DFT results

2H-aluminium nitride, Ca_Al-H_i associate, q = +1, point group C1
functional: RPBE at r²SCAN's lattice
H–N bond length at the defect: 1.033 angstrom
H···A distance (A = nearest acceptor faced by the defect H, here N): 2.118 angstrom

the reaction SiF2I* → SiFI* + F* on Si-terminated HfSi(210) (axes b < c < a)
functional: rev-vdW-DF2
remark: this method missed its lab check
activation barrier relative to the adsorbed reactant: 0.33 eV

Hf(CH3O)(MeCp)2(NH3) adsorbed on Hf/N-terminated HfN(100)
functional: rev-vdW-DF2
smallest bond length between Hf of the adsorbate and N of the surface: 2.26 angstrom
minimum Hf-Hf bond length between adsorbate and surface: 3.23 angstrom
smallest bond length between C of the adsorbate and Hf of the surface: 2.60 angstrom
smallest bond length between O of the adsorbate and Hf of the surface: 2.16 angstrom
smallest bond length between N of the adsorbate and Hf of the surface: 2.65 angstrom
longest Hf–C bond in the adsorbed species: 2.73 angstrom

clean (100) surface of germanium with p(2×2) ordering of buckled dimers, Pt atom (bonded to 4 C, and to 2 Ge of the surface) of intact adsorbed Pt(MeCp)Me3, surface coverage 0.78 nm⁻²
functional: r²SCAN ΔSCF on r²SCAN+rVV10 geometries
remark: not checked against measurements; partly dissociated, with a bond stretched by over 18%; at best metastable, as a reacted form is lower; less sure for a transition metal in a compound
core-level Pt 4f7/2 binding-energy shift (relative to Pt bonded to 8 C in gaseous Pt(MeCp)Me3): -1.27 eV
initial-state part of the Pt 4f7/2 shift (relative to Pt bonded to 8 C in gaseous Pt(MeCp)Me3): 0.82 eV
final-state (screening) part of the Pt 4f7/2 shift (relative to Pt bonded to 8 C in gaseous Pt(MeCp)Me3): -2.09 eV

MgO (Fm-3m), N on O's site next to Na on Mg's site, in its lowest form at each charge
functional: HSE06
remark: not checked against measurements
trace of the relaxation volume tensor for q = +3, EF at the VBM: 25.6 Å³
Ω_rel for q = +3 with EF at the conduction-band minimum: 56.6 Å³

the reaction HF* + O* → OH* + F* on Ir(100)
functional: r²SCAN+rVV10//rev-vdW-DF2
remark: the same calculation in rev-vdW-DF2 missed its lab check; no saddle was found on the path; the top lies below the separated reactants or products
top of the proposed energy profile, referenced to the individually adsorbed reactants: -0.04 eV

adsorbed Ni(CO)4 on NiSi(111) (mixed Ni/Si termination, Cl precoverage 5.2 nm⁻²), 1.16 nm² of surface per periodic cell
functional: rev-vdW-DF2
remark: an adsorbed state may be short-lived
net Bader charge of the adsorbate: -0.02 e
change in work function due to adsorption: -0.01 eV
highest unscaled harmonic adsorbate frequency ω_max: 2099 cm-1

short-circuited LaNiO3(001)/Hf0.5Zr0.5O2(001)/LaNiO3(001) capacitor with a polar Pca2_1 film and LaO-terminated electrodes, 8 cation planes thick, ordered alloy, cubic perovskite LaNiO3 strained to fit the film, abrupt single-domain model, polarization counted from cubic fluorite
functional: RPBE on r²SCAN+rVV10 geometries
remark: the same calculation in HSE06 missed its lab check; the electrode is strained by up to 6.2%; an electrode reconstructed
n-type SBH (polarization away from the interface): 2.74 eV
n-type SBH (polarization into the interface): 2.40 eV
EF − EV at the interface that the polarisation points away from: 1.38 eV
p-type Schottky barrier with polarisation pointing towards the interface: 1.72 eV

shorted FeCAP made of (001)-oriented Pca21 ZrO2 and W(110) electrodes, 8 cation planes thick, bcc W strained to fit the film, abrupt single-domain model, polarization counted from cubic fluorite, with 1/2 O added and 1/2 H added for each outermost cation at its top interface, polarized away from the top interface
functional: RPBE on r²SCAN+rVV10 geometries
remark: not checked against measurements; includes any change in the interface's reconstruction
interfacial OH formation energy relative to the stoichiometric interface, with O2 and H2 at 0 K and no corrections: -3.68 eV per OH added

Si3H8* → SiH3SiH2* + SiH3* on silicon-terminated C54-TiSi2(111) with 10.3 preadsorbed CH3/nm², 1.36 nm² of surface per periodic cell
functional: r²SCAN+rVV10//rev-vdW-DF2
remark: the same calculation in rev-vdW-DF2 missed its lab check on clean surfaces' barriers; the surface itself rearranges; it may split as it lands; the layer has a lower arrangement that the search missed; may include a further rebuilding of the surface; only an estimate, as no saddle converged
activation barrier relative to the adsorbed reactant: 3.14 eV

H-terminated 4H-SiC(000-1) (one H per top C) with 1.0 H per nm² replaced by I, simulation cell with a 0.98 nm² cross-section parallel to the surface
functional: rev-vdW-DF2//r²SCAN+rVV10
remark: on the hexagonally stacked one of this polytype's two terraces; r2SCAN+rVV10 missed its lab check on level shifts
ΔE_vac vs. the unmodified surface (referenced to the potential deep in the slab): 0.44 eV

hafnium(IV) oxide (HfO2) (Pca2_1), point defect N_O, O site surrounded by 3 Hf atoms averaging 2.10 Å away, m_tot(q = +3) = 0 μB, m_tot(q = +2) = 1 μB
functional: HISS
remark: it has rearranged away from the named sites; a lower electronic state was found; such values missed their lab check
Franck–Condon energy EFC in final charge state +3, from the ground-state geometry of initial charge state +2: 2.69 eV
Franck–Condon energy EFC in final charge state +2, from the ground-state geometry of initial charge state +3: 4.23 eV

reactant complex of the gas-phase oxidative addition Rh(C2H4)Cp + H2S → RhH(C2H4)Cp(SH), multiplicity = 1
functional: PW6B95-D3(BJ)//ωB97X-D3(BJ)
remark: not checked against measurements
relative enthalpy at 298 K (vs. separated reactants): -102.9 kJ mol⁻¹

gas-phase dissociation Si(NH2)(NMe2)2⁺ → Si(NH2)(NMe2) + NMe2⁺ (rearranged)
functional: ωB97M-V//ωB97X-D3(BJ)
remark: not checked against measurements
energy change on dissociation at 0 K: 2.58 eV

reaction MoHCp(CO)3* → MoCp(CO)3* + H* on Mo(110) precovered with 1.7 (Cp) per nm², 1.75 nm² of surface per periodic cell
functional: harmonic transition-state theory on optB88-vdW//rev-vdW-DF2
remark: the same calculation in rev-vdW-DF2 missed its lab check on clean surfaces' barriers; an adsorbed state may be short-lived; it may split as it lands; may be too fast, as any rise to the separated fragments isn't counted
200 °C forward rate constant, log10(k/s⁻¹): 13.0
300 °C forward rate constant, log10(k/s⁻¹): 13.0
400 °C forward rate constant, log10(k/s⁻¹): 13.0

planar-constrained hexagonal h-ZnO with 4.17% of the cations replaced by Mn, zero stress, one Zn46Mn2O48 special quasirandom structure (SQS)
functional: r²SCAN+rVV10
mean Bader charge on Zn atoms: 1.31 e
mean Bader charge on Mn atoms: 1.47 e
mean Bader charge on O atoms: -1.32 e